[GGA-PBEsol] AlPdTi (P6₃/mmc), neutral vacancy on the Al sublattice (V_Al), 36-atom cell, chemical potentials of the pure elements: formation energy E_f = 2.21 eV
[r2SCAN+rVV10] Pt₂S₃Se (Pm), neutral vacancy on the Pt sublattice (V_Pt) (next to 5 S and 1 Se), 24-atom cell, chemical potentials of the pure elements (remark: doubtful: it includes the strain energy of another functional's geometry): formation energy E_f = 3.88 eV